Simulation summary

- Sc2GaP (space group R-3m): DFT (PBEsol) (remark: without LO-TO splitting) top zone-centre optical mode 343 cm-1
- Al<sub>3</sub>Ti (space group P6<sub>3</sub>/mmc, no. 194): r2SCAN meta-GGA (remark: without LO-TO splitting) top zone-centre optical mode 369 cm-1
- ZrSnSi<sub>2</sub>O<sub>7</sub> (space group C2, no. 5): DFT (PBEsol) (remark: without LO-TO splitting) top zone-centre optical mode 996 cm-1
- Fe3Rh (space group Pm-3m): DFT-LDA (remark: not the ground state; doubtful; without LO-TO splitting) top zone-centre optical mode 230 cm-1